We ran r²SCAN on La2Ni2In (P4/mbm) and found that its volume is 22.6 Å³/atom.